PBEsol run on (1 1 0) NbZnAlGe surface (space group I4̄m2, tetragonal) finished: vacuum work function = 4.2 eV
r2SCAN run on GaZrCl (space group P4/nmm) finished: net spin moment = 0.0 μB per atom
r2SCAN+rVV10 run on Ca₅N₃ (space group C2/m, monoclinic) finished: average volume per atom = 21 Å3/atom
r2SCAN run on A-site-ordered perovskite NdCu₃Ru₄O₁₂, Vac_O× defect (remark: 4f moments left out) finished: vacancy-induced change in total magnetic moment = 0.02 μ_B
r2SCAN+rVV10 run on Hg₃₂Be₇TcSe₄₀ (space group P4̄, tetragonal) finished: net spin moment = 0.0 μB per atom
r2SCAN run on MnTi₃O₆ (space group R3̄, rhombohedral) finished: net spin moment = 0.0 μB per atom
PBEsol run on Zr₄SnB₂N₂ (space group P6₃mc, hexagonal) finished: shear modulus of elasticity = 133 GPa, modulus of elasticity = 325 GPa
r2SCAN run on Fe₃Hg (space group P4₂/mcm, tetragonal) finished: average volume per atom = 14 Å3/atom
G0W0 from r2SCAN run on chalcopyrite BeCN2 (space group I-42d) finished: calculated lowest direct G₀W₀ quasiparticle gap including SOC = 5.86 eV, calculated energy of the minimum direct gap above Eg in G₀W₀ with SO coupling = 0.00 eV
r2SCAN+rVV10 run on CuNbF8 (space group P-1) finished: incompressibility = 24 GPa
r2SCAN run on Sr₁₄Ni₇O₂₇ (space group Immm, orthorhombic) finished: incompressibility = 121 GPa
HSE06 run on Ba3Ge8Si4O27 (space group C2) finished: calculated minimum direct energy gap = 5.54 eV, calculated band gap with SOC = 5.54 eV, mass density = 4.73 g cm⁻³, formation energy with respect to competing phases = 9 meV/atom
r2SCAN run on (3 0 1) Zr₅AgIn₂ surface (space group I4/mcm, tetragonal) finished: surface energy = 1.6 J/m2
r2SCAN+rVV10 run on (1 1 0) In₄SnBi₄ surface (space group I4/m, tetragonal) finished: surface energy = 0.3 J/m2
r2SCAN+rVV10 run on Sc₅BiSb₄ (space group P6₃/mmc, hexagonal) finished: shear modulus of elasticity = 43 GPa, modulus of elasticity = 108 GPa
r2SCAN run on Ti₂OsO₆ (space group Pbcn, orthorhombic) finished: calculated E_gap = 0.6 eV
r2SCAN+rVV10 run on BaMgF₄ (space group Cmc2₁, orthorhombic) finished: net spin moment = 0.0 μB per atom
r2SCAN run on V₁₁S₂₀ (space group C2/m, monoclinic) finished: ⟨γ⟩_Wulff = 0.16 J/m2, Wulff area fraction of the main facet family = 58 %, particle flatness (Wulff model) = 2.29, elongation of the equilibrium crystal habit = 1.51, ECS sphericity = 0.74, 5 nm particle formation energy = -1.031 eV atom⁻¹
r2SCAN run on CaMnPt₆Al₂ (space group I4/mmm, tetragonal) finished: average volume per atom = 17 Å3/atom
r2SCAN+D4 run on (1 1 0) K₂HgO₂ surface (space group I4/mmm, tetragonal) finished: surface energy = 0.3 J/m2
r2SCAN run on Ga₂Al₄CrV₄SiO₂₄ (space group P1, triclinic) finished: mass density = 3.58 g cm⁻³, formation energy with respect to competing phases = 30 meV/atom, atomization energy per atom = 5.81 eV atom⁻¹
r2SCAN run on Ti₅Os₄ (space group P3̄m1, trigonal) finished: mass density = 12.44 g cm⁻³, formation energy with respect to competing phases = 16 meV/atom, atomization energy per atom = 6.92 eV atom⁻¹, DOS at EF = 0.35 per eV per atom
r2SCAN+rVV10 run on π-SnS finished: formation energy per atom = -0.5 eV atom⁻¹; vs measured: SnS (Pnma): formation enthalpy = -100 kJ/mol (298 K)
r2SCAN run on MoRe₃C₂ (space group P6̄m2, hexagonal) finished: formation energy per atom = -0.1 eV atom⁻¹
r2SCAN run on (0001) Hf₃CoIrCuInSb₂ surface (space group P3m1, trigonal), spin-paired calculation (remark: may be polar) finished: surface energy = 1.6 J/m2
r2SCAN+rVV10 run on WC-type HfS (space group P6̄m2, hexagonal) finished: shear modulus of elasticity = 104 GPa, modulus of elasticity = 257 GPa
r2SCAN+rVV10 run on KBi₂ (space group P4/nmm, tetragonal) finished: formation energy per atom = -0.2 eV atom⁻¹
r2SCAN+rVV10 run on K3SbSe3S (space group R3c) finished: incompressibility = 17 GPa
r2SCAN run on Yb₂TaN₃ (space group C2/c, monoclinic) finished: formation energy per atom = -1.5 eV atom⁻¹
HSEsol run on ordered Cs₂Li₂CuGaSe₂.₅S₁.₅ (space group C2, monoclinic) finished: calculated minimum direct energy gap = 2.77 eV, mass density = 4.52 g cm⁻³, formation energy with respect to competing phases = 13 meV/atom
r2SCAN run on ThGe (space group P6₃/mmc, hexagonal) finished: formation energy per atom = -0.5 eV atom⁻¹
r2SCAN run on ScZr₃C₃Br₂ (space group P2₁/m, monoclinic) finished: incompressibility = 58 GPa